Simulation summary

Crystal & Case & Functional & Ground-state Bader charge of Hf [e] & Bader charge on Hf in the core-hole state, including the charge of the hole [e] \\
\hline
bare monoclinic HfO2(-111) & surface Hf atom (bonded to 6 O, and to O of the adsorbate; 1.3 Å below the adsorbate-free surface's top heavy atom; one of 2 alike) beside intact adsorbed Si(OEt)4, coverage 0.76 per nm² & r2SCAN on r2SCAN+rVV10 geometries & 2.65 & 2.80 \\